Computed values

At the rev-vdW-DF2 level, the reaction Rh(cod)* + O* → Rh* + cyclo[CH(O)CH2CH2CHCHCH2CH2CH]* on Rh(111) (cod: 1,5-cyclooctadiene) (remark: this method missed its lab check; a much lower path may exist; only an estimate, as no saddle converged) shows an energy barrier measured from the isolated adsorbed reactants of 2.49 eV.

At the optB88-vdW//rev-vdW-DF2 level, the reaction Al(N(CH3)2)3* + NiCl2* → Al(N(CH3)2)3Cl* + NiCl* on Al/Ni-terminated NiAl(110) (remark: the same calculation in rev-vdW-DF2 missed its lab check; only an estimate, as no saddle converged) shows an energy barrier measured from the isolated adsorbed reactants of 0.83 eV.

At the r2SCAN+rVV10//rev-vdW-DF2 level, the reaction Ir(acac)(CO)2* + H* → Ir(CO)2* + Hacac* on Si-terminated IrSi(011) (axes b < a < c) (Hacac: acetylacetone (enol), acac: acetylacetonate) (remark: the same calculation in rev-vdW-DF2 missed its lab check; only an estimate, as no saddle converged) shows an energy barrier measured from the isolated adsorbed reactants of 1.52 eV.

At the RPBE//rev-vdW-DF2 level, the reaction CH2CHCH2* + O* → CH2CCH2* + OH* on the Ru(0001) surface shows an energy barrier measured from the isolated adsorbed reactants of 1.45 eV.